DFT results

| formula | space group | case | method | remark | result |
|---|---|---|---|---|---|
| cesium trichlorocobaltate(II) | P63/mmc | - | GGA-PBE | doubtful | average DOS within approximately ±0.4 eV of the Fermi level 0.546 states/eV per atom; degree of spin polarisation around E_F -94.63 % |
| Hf2NbTaTiC5 | Imm2 | - | r²SCAN | - | average DOS within approximately ±0.4 eV of the Fermi level 0.241 states/eV per atom; alloy formation enthalpy from the Imm2 parent compounds Hf2NbTi2C5 and Hf2NbTa2C5 -20.94 meV per atom |
| Ti6CN5 | P2/m | Mo dopant on a Ti site (site 2 of 4), substitution level 1/12 | GGA-PBE | - | average DOS within approximately ±0.4 eV of the Fermi level 0.396 states/eV per atom |
| SrAlGe | P-6m2 | neutral Sr vacancy, calculated in a cell of 24 atoms | SCAN | - | average DOS within approximately ±0.4 eV of the Fermi level 0.284 states/eV per atom |
| TaMoS4 | - | neutral Ta vacancy in a sheet, calculated in a cell of 36 atoms | r²SCAN | - | average DOS within approximately ±0.4 eV of the Fermi level 0.519 states/eV per atom |
| B1 cadmium monoxide | - | neutral Cd vacancy, calculated in a cell of 32 atoms | GGA-PBEsol | doubtful: the average over energy may be far from the value at the Fermi level itself, and can even change the other way | average DOS within approximately ±0.4 eV of the Fermi level 0.329 states/eV per atom |
| Li6AgZn | R-3m | neutral Li interstitial, calculated in a cell of 32 atoms | GGA-PBE | - | average DOS within approximately ±0.4 eV of the Fermi level 0.394 states/eV per atom |
| ZrTiN2 | R-3m | Mo dopant on a Ti site, substitution level 1/7 | GGA-PBEsol | - | average DOS within approximately ±0.4 eV of the Fermi level 0.406 states/eV per atom |